With r²SCAN+D3(BJ), we obtain for HfSc₂Mg [#65] a volume of 22.9 Å³/atom.